Computed values

A Mn_Ga center in gallium(III) phosphide (GaP) (most stable configuration of each charge state) was studied in DD-r2SCAN (remark: not checked against measurements), where its lowest eigenvalue of the elastic dipole tensor in charge state 0 (positive for lattice expansion) equals -2.2 eV, its middle principal value of the elastic dipole tensor Pij at q = 0 (positive = expands the crystal) equals 3.2 eV and its largest eigenvalue of the defect force-dipole tensor at charge 0 (positive when the defect expands the lattice) equals 3.2 eV.
Within HSE06 ΔSCF, a Ga atom (bonded to 3 O at 1.86 to 1.90 Å and 1 N at 1.96 Å; bonded to the added N; 0.3 Å into the amorphous InGaZn4O7 from the interface) at an O vacancy with added NH (charge +4; 0.4 Å into the amorphous InGaZn4O7 from the interface) in a stack of amorphous InGaZn4O7 with an amorphous HfO2 overlayer (remark: atoms' shifts narrowly missed their lab check; one small model of the interface; includes a wider rearrangement of the stack; atoms move off their sites; the passivant doesn't stay bonded at the defect) is found to have a Ga 2p chemical shift from the average binding energy in the bulk-like region of the amorphous InGaZn4O7 in the absence of the defect of 0.42 eV.
Within rev-vdW-DF2, the reaction Al(acac)* → Al* + acac* on Ir(111) (acac: acetylacetonate) (remark: this method puts whole depositions too far uphill) is found to have a reaction energy with each species adsorbed separately of 1.48 eV.
Within rev-vdW-DF2//r2SCAN+rVV10, the reaction O-H* + MoO2Cl2 → O-MoO2Cl* + HCl at a full inhibitor layer of ethanethiol (bound by EtSH + OH* → C2H5S* + H2O; 4.5 per nm²) on OH-terminated amorphous Al2O3 (7.2 OH nm⁻²) (1.11 nm² supercell) (remark: not checked against measurements; one patch of a glass that a learned potential made; the separated products may be too high; the slab has a lower form) is found to have a net reaction energy with reactants and products at infinite separation of 0.21 eV.
Within r2SCAN ΔSCF on r2SCAN+rVV10 geometries, a surface Co atom (bonded to 7 Si, and to I of the adsorbate; 0.5 Å below the adsorbate-free surface's top heavy atom) beside reacted HI (split into I (on Co and Si) and H (on Co)) on clean Si-Co-Si trilayer-terminated CoSi2(111) (at a coverage of 0.91/nm²) (remark: its lab check passed, but had no case like this; other products may be lower) is found to have a ΔBE(Co 2p3/2) vs. the substrate peak of -0.28 eV, a Co 2p3/2 core-level shift excluding final-state screening, relative to the same line of the substrate of -0.15 eV and a relaxation contribution to the Co 2p3/2 chemical shift with respect to the substrate peak of -0.13 eV.
Within CCSD(T)//ωB97X-D3(BJ), the metathesis reaction WCl6 + BH3 → WHCl5 + BH2Cl in the gas phase (remark: not checked against measurements) is found to have an enthalpy change of the reaction at 298 K of -21.0 kJ/mol.
Within CCSD(T)//ωB97X-D3(BJ), HfCl2⁺ formation from gas-phase HfCl3 (e⁻ + HfCl3 → HfCl2⁺ + Cl + 2e⁻) (remark: not checked against measurements) is found to have a thermodynamic threshold energy at 0 K of 12.71 eV.
H2O* → OH* + H* on Al/Ni-terminated NiAl(110) was studied in RPBE//rev-vdW-DF2 (remark: not checked against measurements), where its reaction energy with each species adsorbed separately equals -0.23 eV.